PdRhTi₄ (P4/mmm), under biaxial strain of -3% in the (001) plane by OFR2 → D(E) averaged from about 0.2 eV below to about 0.2 eV above EF 0.612 states/eV per atom, E_strain 13.13 meV atom⁻¹, average of the two in-plane principal stresses (tension taken as positive) -3.805 GPa